Compound & Space group & Functional & Calculated band-gap energy [eV] \\
\hline
ordered Cs$_{0.2}$Rb$_{0.8}$F & No. 12 & r²SCAN50+SOC & 11.02 \\